Computed values

| Crystal | System | Theory | Remark | s-like net spin within the atom's PAW radius [electrons] | Spin-up minus spin-down p occupancy of the atom's PAW sphere [electrons] | d component of the site-projected spin magnetisation (PAW sphere) [electrons] |
|---|---|---|---|---|---|---|
| amorphous InGaZnO4 of low density (4.75 g/cm³) | In atom (neighbours O at 2.12, 2.17, 2.21, 2.28 and 2.39 Å; H at 1.95 Å; nearest metal Ga at 3.07 Å; 1.95 Å from the defect) at an O vacancy holding two H (charge +1; as two H on metals; the missing O was bonded to 1 In and 3 Zn; nearest metals Zn at 1.8 Å, In at 2.0 Å, Zn at 2.1 Å, Zn at 3.0 Å and Zn at 3.1 Å) | LAK on r²SCAN geometries | a learned potential made the glass; the structure isn't a minimum in HSE06; this form is never the stable one in HSE06 | 0.007 | 0.010 | 0.004 |